Simulation summary

formula & symmetry & method & volume [Å^3/atom] \\
\hline
Ti4Be3Si3 & P2_1/m & r2SCAN & 13.0 \\
Ti3NbCo2 & Fmm2 & PBE & 15.0 \\